Calculated properties

formula; system; method; remark; result
α-cristobalite SiO₂(101) with 4.9 × 10¹⁴ NH₂ cm⁻²; "etch step (*O)SiF3 + HF(g) + NH3(g) → *OH + NH3(g) + SiF4(g) (HF breaking the last Si-O back bond, with NH3 as the proton's relay; once the site has reacted with 2 HF), supercell cross-section 1.63 nm²"; transition-state theory on HSE06-D3(BJ)//r2SCAN+rVV10 with a ωB97M-V cluster correction; "r2SCAN+rVV10 missed its lab check on barriers; the products lie above the transition state; the surface is metastable, as it has a lower form"; "log₁₀ k, k in s⁻¹, for crossing the barrier from an intermediate at 25 °C 1.7; log₁₀ k, k in s⁻¹, for crossing the barrier from an intermediate at 250 °C 6.8; log₁₀ k, k in s⁻¹, for crossing the barrier from an intermediate at 600 °C 9.5"
clean (110) surface of Nb; reaction N2H4 → NH2* + NH2* (dissociative adsorption), periodic surface cell, 1.23 nm²; transition-state theory on rev-vdW-DF2//r2SCAN+rVV10; r2SCAN+rVV10 missed its lab check on barriers; "log10 of the surface reaction rate constant in s⁻¹, starting from the adsorbed state, at 100 °C 10.0; log10 of the surface reaction rate constant in s⁻¹, starting from the adsorbed state, at 200 °C 10.6; log10 of the surface reaction rate constant in s⁻¹, starting from the adsorbed state, at 300 °C 11.0; log10 of the surface reaction rate constant in s⁻¹, starting from the adsorbed state, at 400 °C 11.3"
otherwise uncovered germanium (001) surface with 2×1 periodicity; "reaction Ga(CH3)2* → GaCH3* + CH3* (decomposition of an adsorbed fragment; the group's CH3 moves to a surface Ge atom that is three or more bonds from its site, and its Ga atom bonds to a surface Ge atom that is two bonds from its site) at the two atoms of one dimer (Ge-Ga(CH3)2 and Ge-CH3), periodic surface cell, 2.56 nm²"; transition-state theory on RPBE//r2SCAN+rVV10; "r2SCAN+rVV10 missed its lab check on barriers; may be too high, as neighbouring dimers tilt alike at a saddle"; "log10(k/s⁻¹) at 300 °C 7.0; log10(k/s⁻¹) at 400 °C 7.8; log10(k/s⁻¹) at 500 °C 8.3"
clean AlSb (110); "reaction AsH2C(CH3)3(g) → AsHC(CH3)3* + H* (dissociative adsorption; AsHC(CH3)3 goes to the Al atom and H to the Sb atom) at two bonded surface atoms (bare Al and bare Sb), periodic surface cell, 1.61 nm²"; transition-state theory on RPBE//r2SCAN+rVV10; r2SCAN+rVV10 missed its lab check on barriers; "log10 of the surface reaction rate constant in s⁻¹, starting from the adsorbed state, at 400 °C 4.7; log10 of the surface reaction rate constant in s⁻¹, starting from the adsorbed state, at 550 °C 6.2; log10 of the surface reaction rate constant in s⁻¹, starting from the adsorbed state, at 700 °C 7.3"
Si(100)-(2×1), with one H on each dimer atom; reaction Si-H* + MgCp2 → Si-C5H5* + MgH(C5H5) (ligand's swap with surface hydrogen), 1.18 nm² cell; transition-state theory on HSE06-D3(BJ)//r2SCAN+rVV10 with a ωB97M-V cluster correction; not checked against measurements; "base-10 logarithm of the forward reaction rate constant (s⁻¹) from the adsorbed complex at 100 °C -7.8; base-10 logarithm of the forward reaction rate constant (s⁻¹) from the adsorbed complex at 200 °C -3.5; base-10 logarithm of the forward reaction rate constant (s⁻¹) from the adsorbed complex at 300 °C -0.6; base-10 logarithm of the forward reaction rate constant (s⁻¹) from the adsorbed complex at 400 °C 1.4"
hydrogen-passivated silicon (110) surface outside the reaction site; reaction F* + H* → HF(g) (recombinative desorption) at two top atoms that face each other across a trough (Ge-F and Ge-H), periodic surface cell, 1.25 nm²; transition-state theory on rev-vdW-DF2//r2SCAN+rVV10; "r2SCAN+rVV10 missed its lab check on barriers; the products lie above the transition state"; "log10(k/s⁻¹) at 400 °C 1.3; log10(k/s⁻¹) at 600 °C 4.3; log10(k/s⁻¹) at 800 °C 6.2; log10(k/s⁻¹) at 1000 °C 7.4"
monoclinic HfO₂(001) with a bridging hydroxyl coverage of 7.6 OH/nm²; reaction O-H* + MgCp2 → O-Mg(C5H5)* + CpH (first ligand exchange), periodic surface cell, 1.06 nm²; transition-state theory on ωB97M-V//r2SCAN+rVV10; "r2SCAN+rVV10 missed its lab check on barriers; a higher saddle may lie on the way"; "log10 of the surface reaction rate constant in s⁻¹, starting from the adsorbed state, at 100 °C 7.2; log10 of the surface reaction rate constant in s⁻¹, starting from the adsorbed state, at 200 °C 8.3; log10 of the surface reaction rate constant in s⁻¹, starting from the adsorbed state, at 300 °C 9.0; log10 of the surface reaction rate constant in s⁻¹, starting from the adsorbed state, at 400 °C 9.5"
amorphous InGaZnO₄ with a surface OH density of 6.9 nm⁻²; reaction O-H* + ZrCl4 → O-ZrCl3* + HCl (first ligand exchange), slab area 1.16 nm² per cell; transition-state theory on rev-vdW-DF2//r2SCAN+rVV10; "r2SCAN+rVV10 missed its lab check on barriers; a higher saddle may lie on the way; one patch of a glass that a learned potential made; other bonds change too; the products lie above the transition state"; "base-10 logarithm of the forward reaction rate constant (s⁻¹) from the adsorbed complex at 100 °C -2.1; base-10 logarithm of the forward reaction rate constant (s⁻¹) from the adsorbed complex at 200 °C 1.2; base-10 logarithm of the forward reaction rate constant (s⁻¹) from the adsorbed complex at 300 °C 3.3; base-10 logarithm of the forward reaction rate constant (s⁻¹) from the adsorbed complex at 400 °C 4.8"
otherwise clean GaAs(111)A 2×2 surface; "reaction AsH2C(CH3)3(g) + CH3* → AsHC(CH3)3* + CH4(g) (exchange with a surface group; the molecule's H atom bonds to the surface group's C atom, and the rest of the molecule stays on the surface) at a surface Ga atom, H bonded to a neighbouring As, A = 1.66 nm² per cell"; transition-state theory on r2SCAN+rVV10; not checked against measurements; "log10 of the surface reaction rate constant in s⁻¹, starting from the adsorbed state, at 400 °C 4.6; log10 of the surface reaction rate constant in s⁻¹, starting from the adsorbed state, at 550 °C 6.0; log10 of the surface reaction rate constant in s⁻¹, starting from the adsorbed state, at 700 °C 7.0"
clean (110) surface of W; "reaction Ti(NMe2)3* → Ti(NMe2)2* + NMe2* (further dissociation; following Ti(NMe2)4 → Ti(NMe2)3* + NMe2*; the grafted Ti is bonded to four W of the surface), periodic surface cell, 1.13 nm²"; transition-state theory on RPBE//r2SCAN+rVV10; not checked against measurements; "log10(k/s⁻¹) at 100 °C 9.3; log10(k/s⁻¹) at 200 °C 10.1; log10(k/s⁻¹) at 300 °C 10.6; log10(k/s⁻¹) at 400 °C 10.9"
fluorinated wurtzite ZnO(10-10), with 11.9 F per nm²; ligand transfer F* + CH3COCl → Cl* + CH3COF, which hands Cl to a top Zn atom (originally bonded to 4 F and 1 O), 1.34 nm² cell; transition-state theory on RPBE//r2SCAN+rVV10; "r2SCAN+rVV10 missed its lab check on barriers; a higher saddle may lie on the way; other bonds change too; the barrier may be largely the molecule's release from another site; the surface is metastable, as it has a lower form"; log10 of the surface reaction rate constant in s⁻¹ at 150 °C, from the adsorbed state -1.3
β-Si₃N₄(0001) terminated with 6.0 NH₂ and 6.0 NH groups per nm²; "reaction Ga-N-H* + Ti(NMe2)4 → Ga-N-Ti(NMe2)3* + HNMe2 (next cycle's ligand exchange; following N-H* + GaMe3 → N-GaMe2* + CH4 and then N-GaMe2* + NH3 → N-GaMe(NH2)* + CH4 and then N-GaMe(NH2)* + NH3 → N-Ga(NH2)2* + CH4; the grafted Ga is bonded to one N and one NH2 of the surface), slab area 1.50 nm² per cell"; transition-state theory on rev-vdW-DF2//r2SCAN+rVV10; r2SCAN+rVV10 missed its lab check on barriers; "base-10 logarithm of the forward reaction rate constant (s⁻¹) from the adsorbed complex at 100 °C 4.4; base-10 logarithm of the forward reaction rate constant (s⁻¹) from the adsorbed complex at 200 °C 6.2; base-10 logarithm of the forward reaction rate constant (s⁻¹) from the adsorbed complex at 300 °C 7.3; base-10 logarithm of the forward reaction rate constant (s⁻¹) from the adsorbed complex at 400 °C 8.2"